Computed values

Q: What does transition-state theory on r2SCAN+rVV10 give for the reaction InMe3 → InMe2* + Me* (InMe3 = trimethylindium) on bare TiN(100) (1.16 nm² cell, gas at 10 Pa) (remark: this method missed its lab check on sticking probabilities; a structure isn't fully relaxed)?
A: The Arrhenius activation energy of the reaction from the adsorbed state (250 °C) is 0.61 eV, the log10 of the prefactor of the reaction from the adsorbed state in s⁻¹ (250 °C) is 13.0, the log10 of the rate constant of the reaction from the adsorbed state in s⁻¹ (250 °C) is 7.1, the log10 of the reverse rate constant in s⁻¹ (250 °C) is 9.1 and the log10 of the forward rate per site in s⁻¹, ignoring the reverse reaction (250 °C) is 4.3.

Q: What does harmonic transition-state theory on r2SCAN+rVV10//rev-vdW-DF2 give for the dissociation step *CH3CO → *CH3 + *CO on the (111) facet of Mo (remark: the same calculation in rev-vdW-DF2 missed its lab check on barriers)?
A: The log10 of the forward rate constant in s⁻¹ (200 °C) is 6.6, the log10 of the forward rate constant in s⁻¹ (300 °C) is 7.8, the log10 of the forward rate constant in s⁻¹ (400 °C) is 8.7 and the log10 of the backward rate constant in s⁻¹ (300 °C, per site at unit coverages) is 2.5.

Q: What does scalar-relativistic r2SCAN give for an isolated pair of neutral Y and Hf atoms (lowest electronic state found, positive if the Hf end is positive)?
A: The dipole moment (0.8 Å apart) is -1.38 D, the dipole moment (0.9 Å apart) is -0.38 D, the dipole moment (1 Å apart) is -0.25 D, the dipole moment (1.1 Å apart) is -0.38 D, the dipole moment (1.2 Å apart) is -0.43 D and the dipole moment (1.3 Å apart) is -0.47 D.

Task: estimate the r2SCAN+rVV10 result for polar orthorhombic (Pca21) Hf0.5Zr0.5O2 with Al on 6.25% of the cation sites, Ge on 3.12% of the cation sites and compensating vacancies on 1.56% of the O sites (stress-free, one quasi-random Zr15Hf14Al2GeO63 cell) (remark: not checked against measurements).
Answer: lattice constant a 5.249 Å, lattice constant b 5.000 Å and lattice constant c 5.049 Å

Q: What does HSE06 on r2SCAN geometries give for a Ga atom (bonded to 6 O; 3.28 Å from the defect) at an O vacancy holding two H (charge 0; as two H on metals; the missing O was bonded to 3 Ga; nearest metals Ga at 1.8 Å, Ga at 1.8 Å, Ga at 2.5 Å, Ga at 3.1 Å and Ga at 3.5 Å) in amorphous Ga2O3 (remark: such values missed their lab check; a learned potential made the glass)?
A: The quadrupole coupling C_Q of ⁷¹Ga is 9.6 MHz.

Q: What does rev-vdW-DF2//r2SCAN+rVV10 give for the reaction Cl* + SiMe3(NMe2) → NMe2* + SiMe3Cl (SiMe3(NMe2) = (dimethylamino)trimethylsilane) on low-cristobalite SiO2(101) carrying 4.9 surface-bound Cl per nm² (1.63 nm² supercell) (remark: not checked against measurements)?
A: The reaction energy (from the separated reactants to the adsorbed products) is -0.58 eV, the reaction energy (from the separated reactants to the separated products) is -0.35 eV, the reaction energy (from the separated reactants to the separated products, with the surface annealed) is -0.46 eV and the desorption energy of the gaseous product is 0.23 eV.

Q: What does HSE06 on r2SCAN+rVV10 geometries give for substitutional Nb on the Ta site at the 180° (11-20) domain wall of LiTaO3 (R3c) (Y-type wall, q = 0, defect at (0, 0, 0) in the rhombohedral cell of the paraelectric parent, 81 Å² of wall per defect) (remark: not checked against measurements)?
A: The binding energy to the wall (positive if they attract) is -0.008 eV and the size of its energy difference between the two domains is 0.001 eV.

Task: estimate the r2SCAN + harmonic transition-state theory result for an O vacancy near the interface of HfO2/SiO2 on Si(001) (0.7 Å into the amorphous SiO2 from interface 1, the upper (001) face of Si against SiO2, total charge 0, reaction: Si-Si + HF → Si-F + H-Si) (remark: one path at one site in one model; an end point may not be fully relaxed; the reactants have a lower arrangement; only H's modes are counted; no tunnelling; not checked against measurements).
Answer: kinetic isotope effect on the forward rate, hydrogen over deuterium (at 125 °C) 4.2 and kinetic isotope effect on the forward rate, hydrogen over deuterium (at 400 °C) 2.5

Task: estimate the r2SCAN result for Ta-for-Ti substitution in amorphous Ti42Si8N50 (sample mean, one value per site) (remark: not checked against measurements; a learned potential made the glass; other atoms move most in some hops; sites were chosen for an easy hop of the host's atom).
Answer: activation energy of the vacancy hop relative to Ti's own (barrier difference less binding) 0.29 eV

Task: estimate the rev-vdW-DF2 result for the dissociation step *CH3OH → *CH3 + *OH on the (111) facet of Ir (remark: not checked against measurements).
Answer: reaction energy (each species adsorbed separately) -0.03 eV

Task: estimate the scalar-relativistic ωB97M-V result for the indium–platinum neutral-atom pair in isolation (zero of energy at infinitely separated atoms, lowest electronic state obtained) (remark: not checked against measurements).
Answer: interaction energy (0.4 Å apart) 8376.8 eV, interaction energy (0.45 Å apart) 5824.1 eV, interaction energy (0.5 Å apart) 4181.8 eV, interaction energy (0.6 Å apart) 2312.1 eV, interaction energy (0.7 Å apart) 1329.0 eV and interaction energy (0.8 Å apart) 783.2 eV

Q: What does scalar-relativistic Hartree-Fock give for the helium–bismuth neutral-atom pair in isolation (zero of energy at infinitely separated atoms, lowest electronic state obtained) (remark: not checked against measurements; lacks spin-orbit coupling, which matters here)?
A: The interaction energy (0.6 Å apart) is 178.2 eV, the interaction energy (0.7 Å apart) is 111.8 eV, the interaction energy (0.8 Å apart) is 72.05 eV, the interaction energy (0.9 Å apart) is 46.97 eV, the interaction energy (1 Å apart) is 30.95 eV and the interaction energy (1.1 Å apart) is 20.72 eV.

Task: estimate the LAK on r2SCAN geometries result for an In atom (neighbours O at 2.03, 2.04, 2.13, 2.34 and 2.54 Å; nearest metal Zn at 3.28 Å; 2.59 Å from the defect) at an O vacancy (charge +1; the missing O was bonded to 1 In, 1 Ga and 2 Zn; nearest metals Ga at 1.8 Å, Zn at 2.1 Å, Zn at 2.5 Å, In at 2.6 Å and Ga at 3.5 Å) in a-InGaZnO4 model prepared by cooling at 3 K/ps (remark: a learned potential made the glass; it may ionize in a larger cell; this form is never the stable one in HSE06).
Answer: net s spin on the atom (in its PAW sphere) 0.003 electrons, net p spin on the atom (in its PAW sphere) 0.000 electrons and net d spin on the atom (in its PAW sphere) 0.001 electrons

Q: What does r2SCAN give for an O atom (bonded to 1 In, 2 Ga and 1 Zn; 2.83 Å from the defect) at an O vacancy (charge 0; the missing O was bonded to 1 In, 1 Ga and 2 Zn; nearest metals Ga at 1.6 Å, In at 1.7 Å, Zn at 2.4 Å, Zn at 2.5 Å and Zn at 3.5 Å) in amorphous In-Ga-Zn-O (In:Ga:Zn = 4:1:1) (remark: such values missed their lab check; a learned potential made the glass)?
A: The quadrupole coupling C_Q of ¹⁷O is 3.06 MHz and the field-gradient asymmetry η is 0.85.

Task: estimate the r2SCAN-D4//ωB97X-D3(BJ) result for gaseous MoCp(NH2) (name: amido(cyclopentadienyl)molybdenum) (remark: the singlet is spin-contaminated, so the true gap is probably about twice this).
Answer: electronic energy of the singlet relative to the triplet 0.24 eV

Task: estimate the HSE06 result for interstitial Cu in alpha-Al2O3 (R-3c) (charge +3, spin 1, about S6 symmetry).
Answer: net spin on all the Al atoms -0.01 electrons, net spin on all the Cu atoms 1.00 electrons and net spin on all the O atoms 1.01 electrons

Task: estimate the harmonic transition-state theory on rev-vdW-DF2 result for C2H6_ad → 2 CH3_ad on Hf/N-terminated HfN(100) (remark: this method missed its lab check on barriers; the program warned about an electronic state).
Answer: log10 of the forward rate constant in s⁻¹ (200 °C) -10.0, log10 of the forward rate constant in s⁻¹ (300 °C) -6.1, log10 of the forward rate constant in s⁻¹ (400 °C) -3.3, log10 of the backward rate constant in s⁻¹ (300 °C, per site at unit coverages) -12.4 and log10 of the reaction probability per collision from the gas (300 °C) -18.3

Task: estimate the transition-state theory on HSE06-D3(BJ)//r2SCAN+rVV10 result for the reaction O-H* + Hf(MeCp)2Me(OMe) → O-Hf(MeCp)2(OMe)* + CH4 (Hf(MeCp)2Me(OMe) = methoxo(methyl)bis(methylcyclopentadienyl)hafnium) on β-Si3N4(0001) with 6.0 OH and 6.0 NH per nm² (1.50 nm² cell, gas at 10 Pa) (remark: r2SCAN+rVV10 missed its lab check on sticking probabilities; a lower path may exist; the slab has a lower form; with estimated vibrations).
Answer: Arrhenius activation energy of the reaction from the adsorbed state (250 °C) 0.84 eV, log10 of the rate constant of the reaction from the adsorbed state in s⁻¹ (250 °C) 6.0, log10 of the reverse rate constant in s⁻¹ (250 °C) -9.7 and log10 of the reaction probability per collision (250 °C) -3.2

Q: What does LDA give for brookite TiO2 with 2 Zn for Ti and 2 O vacancies in 8 formula units (lowest-energy configuration found, zero stress) (remark: the same calculation in r2SCAN+rVV10 missed its lab check; the rutile cell is probably only metastable; these methods wrongly put other TiO2 phases below rutile; the brookite cell's phonons weren't tested)?
A: The energy relative to the rutile phase is -88.1 meV per formula unit.

Task: estimate the r2SCAN result for β-Ga2O3 (C2/m) with Hf on 4.17% of the Ga sites (1.6×10²¹ cm⁻³) (periodic array of neutral dopants, site beside 6 O, at the undoped r2SCAN lattice, site symmetry m, no spin-orbit coupling) (remark: the same calculation in HSE06 missed its lab check).
Answer: calculated change in the band gap on doping (between the host-like band edges) 0.111 eV

Task: estimate the optB88-vdW//rev-vdW-DF2 result for the reaction I2* → 2 I* on Si-terminated TaSi2(10-12) (remark: not checked against measurements; the surface itself rearranges).
Answer: reaction energy (each species adsorbed separately) -2.53 eV

Q: What does transition-state theory on HSE06-D3(BJ)//r2SCAN+rVV10 give for the reaction [C4H9S]* + HfCp2Cl2 → Cl* + [C4H9S]Hf(C5H5)2Cl (HfCp2Cl2 = dichlorobis(cyclopentadienyl)hafnium) at a full inhibitor layer of butanethiol (bound by BuSH + OH* → C4H9S* + H2O; 3.3 per nm²), less one molecule per cell, on amorphous HfO2 with 6.7 OH per nm² (1.19 nm² cell, gas at 10 Pa) (remark: not checked against measurements; from a constrained structure, not a true saddle; in the adsorbed product the ligand only bridges to the surface; one patch of a glass that a learned potential made; the constraint may raise the top; the products lie above the transition state; with estimated vibrations)?
A: The log10 of the net rate per site in s⁻¹, ignoring competing reactions (150 °C) is -3.2, the log10 of the net rate per site in s⁻¹, ignoring competing reactions (250 °C) is -1.7 and the log10 of the net rate per site in s⁻¹, ignoring competing reactions (350 °C) is -0.9.

Task: estimate the vdW-DF2 result for HF adsorbed on the clean TaC(100) surface (0.78 intact molecules per nm²) (remark: the same calculation in r2SCAN+rVV10 missed its lab check; at best metastable, as a reacted form is lower in r2SCAN+rVV10).
Answer: adsorption energy (negative if bound) -0.33 eV

Task: estimate the r2SCAN + SOC + Boltzmann transport with a constant mean free path result for CaCdGe (P-62m) (r2SCAN structure) (remark: not checked against measurements; its Fermi surface is small, so slight doping could change this greatly).
Answer: transverse orbital magnetoresistance Δρ/ρ (averaged over three axes, with field times mean free path at 100 T nm) 4.0 %, transverse orbital magnetoresistance Δρ/ρ (averaged over three axes, with field times mean free path at 1000 T nm) 220 %, longitudinal orbital magnetoresistance Δρ/ρ (averaged over three axes, with field times mean free path at 100 T nm) 1.0 % and longitudinal orbital magnetoresistance Δρ/ρ (averaged over three axes, with field times mean free path at 1000 T nm) 16 %